ωB97M-V//r²SCAN+rVV10 gives the reaction O-H* + Hf(NMe2)4 → O-Hf(NMe2)3* + HNMe2 (Hf(NMe2)4 = tetrakis(dimethylamido)hafnium) at a full inhibitor layer of pyrrole (bound by pyrrole + OH* → C4H4N* + H2O; 3.3 per nm²), less one molecule per cell, on amorphous HfO$_{2}$ surface bearing 6.7 OH groups per nm² (surface cell area 1.19 nm²) (remark: not checked against measurements; one patch of a glass that a learned potential made; the top may be a constrained point on the way into the layer) a TS energy relative to separated reactants of -1.10 eV, a transition-state energy relative to the adsorbed state of 0.27 eV and a change in transition-state energy on inhibition, inhibited minus uninhibited, most favourable site on each surface of 1.03 eV.